[r²SCAN] Si (space group Fd-3m), Mg on Si's site at the 90° Shockley partial, Burgers vector 1/6⟨112⟩, line along ⟨110⟩, glide plane (111), core structure: glide set, with the single-period reconstruction, one defect per 15.4 Å of line: distance from Mg to its nearest atom (in the bulk, charge -1) = 2.51 Å, Löwdin charge of Mg (in the bulk, charge -1) = 1.37 e, Hirshfeld moment of Mg (in the bulk, charge -1) = 0.10 μB